First-principles data

With r2SCAN, we obtain for monoclinic MnSr₂O₃ [C2/c, #15] ((001) biaxial strain, ε = +2%) (remark: not the ground state) a largest spin moment on one atom of 4.292 μB, an energy relative to the unstrained cell of 5.041 meV/atom and a mean in-plane stress, positive in tension of 2.661 GPa.
With LDA, we obtain for C9H3I2NO2S [C2/c] (remark: doubtful) a mean electron mass of 4.54 m_e.